First-principles data

Task: estimate the r2SCAN+rVV10 result for a single W adatom on Mo(110) with Sn in a quarter of its top layer (remark: the added element's arrangement is assumed).
Answer: minimum adatom–Mo distance in the ground-state adsorption geometry 2.42 Å, adsorption height at the most stable site, measured from the clean surface's topmost atom 1.24 Å, net Bader charge at the lowest-energy adsorption site -0.14 e and adatom local spin magnetic moment, magnitude, by Hirshfeld analysis at the energetically most favorable site 0.00 Bohr magnetons